When rhombohedral Cr$_{2}$AlC (R3m, rhombohedral) is calculated with r²SCAN, the D(E) averaged from about 0.2 eV below to about 0.2 eV above E$_{F}$ is 0.756 states/eV per atom and the mean Fermi velocity ⟨v$_{F}$⟩ is 2.753 10⁵ m/s.

We ran GGA-PBEsol on a (001) film of NbNi2 (about 11 Å thick (on the ordered crystal's own axes), with V for the outermost Nb) and found that its D(E) averaged from about 0.2 eV below to about 0.2 eV above E$_{F}$ is 0.816 states/eV per atom.

When cubic K$_{2}$IrBr$_{6}$ (111) (Fm$\bar{3}$m, cubic) (5.9 Å film) is calculated with HSE (remark: doubtful: the cells may be in different spin or electronic states, so their differences needn't come from the stated change), the D(E) averaged from about 0.2 eV below to about 0.2 eV above E$_{F}$ is 1.144 states/eV per atom.

We ran r2SCAN+D3(BJ) on hexagonal Cu$_{11}$Al (10$\bar{1}$0) (P$\bar{6}$2m, hexagonal) (3.8 Å film) and found that its D(E) averaged from about 0.2 eV below to about 0.2 eV above E$_{F}$ is 0.334 states/eV per atom.

When cubic MgMnRhPt (110) (F$\bar{4}$3m, cubic) (8.6 Å film) is calculated with HSE, the D(E) averaged from about 0.2 eV below to about 0.2 eV above E$_{F}$ is 0.250 states/eV per atom, the spin polarization near the Fermi level is -19.90 % and the maximum local spin moment is 4.395 μ_B.

We ran r2SCAN+SOC on orthorhombic WRhPt (100) (Imm2, orthorhombic) (6.8 Å film) and found that its D(E) averaged from about 0.2 eV below to about 0.2 eV above E$_{F}$ is 0.906 states/eV per atom.

We ran HISS on tetragonal LaScRhSi$_{2}$ (100) (I$\bar{4}$m2, tetragonal) (6.2 Å film) and found that its D(E) averaged from about 0.2 eV below to about 0.2 eV above E$_{F}$ is 0.404 states/eV per atom.

When tetragonal Ni$_{3}$Ge (I4/mmm, tetragonal) is calculated with SCAN+rVV10, the D(E) averaged from about 0.2 eV below to about 0.2 eV above E$_{F}$ is 0.660 states/eV per atom and the mean Fermi velocity ⟨v$_{F}$⟩ is 3.694 10⁵ m/s.

When monoclinic Ca$_{2}$Bi$_{3}$ (100) (C2/m, monoclinic) (12.0 Å film) is calculated with GGA-PBEsol, the D(E) averaged from about 0.2 eV below to about 0.2 eV above E$_{F}$ is 0.563 states/eV per atom.

We ran r2SCAN+D3(BJ) on monoclinic Hf$_{2}$Ti$_{4}$In$_{3}$ (100) (C2/m, monoclinic) (13.8 Å film) and found that its D(E) averaged from about 0.2 eV below to about 0.2 eV above E$_{F}$ is 0.857 states/eV per atom.

When the (110) surface of MgZr4Cu (P4/mmm) (8.8 Å film) is calculated with GGA-PBEsol, the D(E) averaged from about 0.2 eV below to about 0.2 eV above E$_{F}$ is 1.273 states/eV per atom.

We ran r²SCAN on tetragonal CoCu$_{3}$Al (110) (I4mm, tetragonal) (3.8 Å film) and found that its D(E) averaged from about 0.2 eV below to about 0.2 eV above E$_{F}$ is 0.385 states/eV per atom, its spin polarization near the Fermi level is -10.46 % and its maximum local spin moment is 2.059 μ_B.